First-principles data

Compound; Case; Method; Remark; Result
SiCl-covered Si-terminated C54-TiSi2(111); 1.36 nm² cell; optB88-vdW//rev-vdW-DF2; "not checked against measurements; the surface itself rearranges; at best metastable in rev-vdW-DF2"; "mean formation energy per adsorbate at 5.9 per nm², referenced to SiH4(g), HCl(g) and H2(g) -1.19 eV; mean formation energy per adsorbate at 11.0 per nm², referenced to SiH4(g), HCl(g) and H2(g) -0.76 eV"
layer of Mo adatoms on the Si-terminated (112) surface of tetragonal MoSi2; 1.24 nm² cell; r²SCAN+rVV10//rev-vdW-DF2; "not checked against measurements; the surface itself rearranges; at best metastable in rev-vdW-DF2; lies above a mixture of thinner and denser layers in rev-vdW-DF2"; ΔEf per adsorbate at 9.7 nm^-2 vs. Mo(s), mean 0.64 eV
an adlayer of atomic H on Ni/Si-terminated NiSi(010) (axes b < a < c); 1.16 nm² cell; r²SCAN+rVV10//rev-vdW-DF2; not checked against measurements; "integral formation energy per adsorbate at 0.9 nm⁻², referred to gaseous H2 -0.61 eV; integral formation energy per adsorbate at 3.5 nm⁻², referred to gaseous H2 -0.62 eV; integral formation energy per adsorbate at 6.9 nm⁻², referred to gaseous H2 -0.61 eV; integral formation energy per adsorbate at 10.4 nm⁻², referred to gaseous H2 -0.49 eV; integral formation energy per adsorbate at 13.9 nm⁻², referred to gaseous H2 -0.39 eV; integral formation energy per adsorbate at 17.3 nm⁻², referred to gaseous H2 -0.26 eV"
an adlayer of CHC on Al-terminated Al3Ta(110); 1.4 nm² cell; r²SCAN+rVV10//rev-vdW-DF2; "not checked against measurements; the surface itself rearranges; a forced packing, past saturation"; mean reaction energy per adsorbate for forming the adlayer from CH4(g) and H2(g), at 12.9 nm⁻² 4.53 eV
CN(ads) on Mo(110); 1.12 nm² cell; rev-vdW-DF2; "the surface itself rearranges; a forced packing, past saturation"; mean formation energy per adsorbate at 8.0 per nm², referenced to CH4(g), NH3(g) and H2(g) 1.16 eV
adsorbed CHC on the Al-terminated (001) surface of θ-CuAl2; 1.46 nm² cell; optB88-vdW//rev-vdW-DF2; not checked against measurements; mean reaction energy per adsorbate for forming the adlayer from CH4(g) and H2(g), at 0.7 nm⁻² 3.21 eV
adlayer of RuCp on Ru(10-15); 1.35 nm² cell; optB88-vdW//rev-vdW-DF2; "not checked against measurements; a forced packing, past saturation"; adlayer formation energy per adsorbate at 5.2/nm², with bulk Ru, gaseous CH4 and gaseous H2 as reference states 5.44 eV
H/CoSi2(111) adlayer system with atomic H on the Si termination; 1.12 nm² cell; optB88-vdW//rev-vdW-DF2; "not checked against measurements; lies above a mixture of thinner and denser layers in rev-vdW-DF2"; integral formation energy per adsorbate at 8.1 nm⁻², referred to gaseous H2 -0.23 eV
layer of Cl adatoms on the (110) surface of IrAl with mixed Al-Ir termination; 1.02 nm² cell; RPBE//rev-vdW-DF2; not checked against measurements; "integral formation energy per adsorbate at 1.0 nm⁻², referred to gaseous Cl2 -1.48 eV; integral formation energy per adsorbate at 2.9 nm⁻², referred to gaseous Cl2 -1.53 eV; integral formation energy per adsorbate at 4.9 nm⁻², referred to gaseous Cl2 -1.53 eV; integral formation energy per adsorbate at 5.9 nm⁻², referred to gaseous Cl2 -1.53 eV; integral formation energy per adsorbate at 6.8 nm⁻², referred to gaseous Cl2 -1.48 eV; integral formation energy per adsorbate at 7.8 nm⁻², referred to gaseous Cl2 -1.44 eV"
an adlayer of CH3C on Si-terminated TiSi(210) (axes b < c < a); 0.97 nm² cell; rev-vdW-DF2; not checked against measurements; "mean reaction energy per adsorbate for forming the adlayer from CH4(g) and H2(g), at 7.2 nm⁻² 1.99 eV; mean reaction energy per adsorbate for forming the adlayer from CH4(g) and H2(g), at 8.2 nm⁻² 2.04 eV"
CH3O(ads) on Rh(111); 1.01 nm² cell; r²SCAN+rVV10//rev-vdW-DF2; "at best metastable in rev-vdW-DF2; the slab's lower magnetic state isn't used"; mean formation energy per adsorbate at 11.9 per nm², referenced to CH4(g), H2O(g) and H2(g) 1.77 eV
adlayer of acac on the Al/Sc-terminated Al3Sc(111) surface; 1.16 nm² cell, acac: acetylacetonate; RPBE//rev-vdW-DF2; not checked against measurements; "mean formation energy per adsorbate at 0.9 per nm², referenced to CH4(g), H2O(g) and H2(g) 5.31 eV; mean formation energy per adsorbate at 1.7 per nm², referenced to CH4(g), H2O(g) and H2(g) 5.31 eV; mean formation energy per adsorbate at 2.6 per nm², referenced to CH4(g), H2O(g) and H2(g) 5.56 eV"
CH3O* on Al/Rh-terminated RhAl(110); 1.01 nm² cell; optB88-vdW//rev-vdW-DF2; "not checked against measurements; the surface itself rearranges"; "mean formation energy per adsorbate at 7.9 per nm², referenced to CH4(g), H2O(g) and H2(g) 0.18 eV; mean formation energy per adsorbate at 8.9 per nm², referenced to CH4(g), H2O(g) and H2(g) 0.22 eV; mean formation energy per adsorbate at 9.9 per nm², referenced to CH4(g), H2O(g) and H2(g) 0.37 eV"
an adlayer of HCOO on Ni(111); 0.85 nm² cell; optB88-vdW//rev-vdW-DF2; "not checked against measurements; a forced packing, past saturation"; mean formation energy per adsorbate at 10.6 per nm², referenced to H2O(g), CH4(g) and H2(g) 1.75 eV
I/TaSi2(10-12) adlayer system with atomic I on the Si termination; 1.53 nm² cell; RPBE//rev-vdW-DF2; "not checked against measurements; the surface itself rearranges"; integral formation energy per adsorbate at 7.9 nm⁻², referred to gaseous I2 -0.65 eV
an adlayer of atomic P on Si-terminated IrSi(011) (axes b < a < c); 1.57 nm² cell; optB88-vdW//rev-vdW-DF2; "not checked against measurements; lies above a mixture of thinner and denser layers in rev-vdW-DF2"; "mean reaction energy per adsorbate for forming the adlayer from PH3(g) and H2(g), at 2.5 nm⁻² -0.69 eV; mean reaction energy per adsorbate for forming the adlayer from PH3(g) and H2(g), at 12.7 nm⁻² -0.65 eV"